Computed values

Within HSE06, Fe6Co2Pt (Immm) is found to have a total magnetic moment per atom of 2.5 μB per atom. Within HSE06, the Cu₃Pt₂Co₂ (1 0 0) surface (C2/m) (10.2 Å film) is found to have a total magnetic moment per atom of 0.8 μB per atom. Within HLE17, Fe₃MgO₅ (Cmcm) (remark: not the ground state) is found to have a total magnetic moment per atom of 1.6 μB per atom. the Al₂Fe₃Ti (1 0 1) surface (P4/mmm) (10.9 Å film) was studied in r²SCAN (remark: doubtful), where its total magnetic moment per atom equals 0.6 μB per atom. Within r2SCAN+rVV10, Ni₅FeMn₄ (P4/mmm) is found to have a total magnetic moment per atom of 2.3 μB per atom. the GdSr₂O₄ (1 0 0) surface (Pbam) (15.3 Å film) was studied in HISS, where its total magnetic moment per atom equals 0.9 μB per atom. Within PBEsol, the CoFe₆ (0001) surface (R3̄m) (5.7 Å film) is found to have a total magnetic moment per atom of 2.5 μB per atom. La2Cr4Si3GeC2 (I4mm) was studied in HSE06, where its total magnetic moment per atom equals 0.6 μB per atom. Within rVV10, Hf3VSe6Te2 (Pm) is found to have a total magnetic moment per atom of 0.1 μB per atom. Within r²SCAN, the Ni₃CaSr (112̄0) surface (P3m1) (6.0 Å film) is found to have a total magnetic moment per atom of 0.3 μB per atom. Within HSE06, MoRbPO₅Cl (P4/nmm) is found to have a total magnetic moment per atom of 0.1 μB per atom. Within LDA, the (110) surface of GdCu2In (Fm-3m) (9.3 Å film) is found to have a total magnetic moment per atom of 1.8 μB per atom. the CrNbP (101̄0) surface (P6̄2m) (11.0 Å film) was studied in PBEsol, where its total magnetic moment per atom equals 0.1 μB per atom. Within MS2, an ultrathin sheet of nickel(II) chloride (P6₃mc) (3 layers) is found to have a total magnetic moment per atom of 0.7 μB per atom. Within PBEsol, HfTi3Mn3Ir (Pmmm) is found to have a total magnetic moment per atom of 0.1 μB per atom. Within r2SCAN+SOC, the Al₅Mn (101̄0) surface (P6̄2m) (4.0 Å film) is found to have a total magnetic moment per atom of 0.6 μB per atom.